Calculations on a chromium atom occupying a titanium lattice site (CrTi) in rutile (titanium(IV) oxide) (charge 0, spin 1, about C2 symmetry, nucleus: Ti with 6 O at 1.90 to 2.01 Å, 2.93 Å from the atom with the most spin, mean of 2 alike) with DD-PBE0 on HSE06 geometries (remark: hardly checked against measurements for such a metal) yield an A_iso(⁴⁷Ti) of -3.04 MHz and a ⁴⁷Ti anisotropic hyperfine coupling b (A∥ = a + 2b) of -0.24 MHz.

With HSE06, we obtain for the titanium–hydrogen complex (Ti_Hf–H_i) in o-hafnium dioxide (Pca21) (charge -2, spin 1/2, about C1 symmetry, nucleus: Ti with 7 O at 2.08 to 2.47 Å, part of the defect and with the most spin) (remark: transition-metal guests' couplings missed their lab check; much of the isotropic part may be the PAW potential's error; the electron may be partly the host's own; the orbital term is left out, and may be large) an A_iso(⁴⁷Ti) of 46.0 MHz.

Calculations on Si on Al's site next to Ti on Al's site in wurtzite AlN (P63mc) (charge +1, spin 1/2, about C1 symmetry, nucleus: Ti with 4 N at 1.95 to 2.06 Å, part of the defect and with the most spin) with HSE06 (remark: transition-metal guests' couplings missed their lab check; much of the isotropic part may be the PAW potential's error; the orbital term is left out, and may be large) yield an A_iso(⁴⁷Ti) of 36.2 MHz.

With r²SCAN on HSE06 geometries, we obtain for the magnesium–titanium complex (MgSi–TiSi) in 4H-carborundum (4H polytype, charge -1, spin 1/2, on the quasi-cubic site of Si and the quasi-cubic site of Si, about C1 symmetry, nucleus: Ti with 4 C at 1.92 to 2.03 Å, part of the defect, 4.97 Å from the atom with the most spin) (remark: transition-metal guests' couplings missed their lab check; much of the isotropic part may be the PAW potential's error; the orbital term is left out, and may be large; in a test radical the isotropic part was over 25% off the all-electron value) an A_iso(⁴⁷Ti) of 0.96 MHz.

Calculations on the boron–titanium complex (BMg–TiMg) in magnesium monoxide (charge +2, spin 1/2, about C1 symmetry, nucleus: Ti with 6 O at 1.97 to 2.15 Å, part of the defect and with the most spin) with DD-PBE0 on HSE06 geometries (remark: transition-metal guests' couplings missed their lab check; much of the isotropic part may be the PAW potential's error; the orbital term is left out, and may be large) yield an A_iso(⁴⁷Ti) of 45.2 MHz.

With PBEsol on HSE06 geometries, we obtain for Si on N's site next to Ti on Si's site in beta-Si3N4 (P63/m) (charge +2, spin 3/2, on the N site with 3 Si at a mean 1.74 Å, about Cs symmetry, nucleus: Ti with 5 N at 2.34 to 2.75 Å and 3 Si at 2.56 to 2.66 Å, part of the defect and with the most spin) (remark: transition-metal guests' couplings missed their lab check; the ground state is unsure; much of the isotropic part may be the PAW potential's error; the orbital term is left out, and may be large) an A_iso(⁴⁷Ti) of 11.3 MHz.

With DD-PBE0 on HSE06 geometries, we obtain for Ti on Hf's site in HfSiO4 (I41/amd) (charge -1, spin 1/2, about D2d symmetry, nucleus: Ti with 8 O at 2.12 to 2.27 Å, part of the defect and with the most spin) (remark: transition-metal guests' couplings missed their lab check; much of the isotropic part may be the PAW potential's error; the orbital term is left out, and may be large) an A_iso(⁴⁷Ti) of 46.5 MHz.

Calculations on a nickel atom occupying a titanium lattice site (NiTi) in antiferrodistortive strontium titanium oxide (charge -2, spin 1, about C4h symmetry, nucleus: Ti with 6 O at 1.82 to 2.05 Å, 3.85 Å from the atom with the most spin, mean of 6 alike) with DD-PBE0 on HSE06 geometries (remark: hardly checked against measurements for such a metal; some of the distortion may be the host's own) yield an A_iso(⁴⁷Ti) of -2.42 MHz and a ⁴⁷Ti anisotropic hyperfine coupling b (A∥ = a + 2b) of -0.35 MHz.

Calculations on a titanium atom occupying an yttrium lattice site (TiY) in bixbyite yttrium(III) oxide (charge +2, spin 1/2, on the Y site with 6 O at a mean 2.28 Å, about C1 symmetry, nucleus: Ti with 5 O at 1.85 to 2.13 Å, part of the defect, 2.93 Å from the atom with the most spin) with r²SCAN on HSE06 geometries (remark: transition-metal guests' couplings missed their lab check; in a test radical the isotropic part was over 25% off the all-electron value) yield an A_iso(⁴⁷Ti) of 1.90 MHz and a ⁴⁷Ti anisotropic hyperfine coupling b (A∥ = a + 2b) of 0.17 MHz.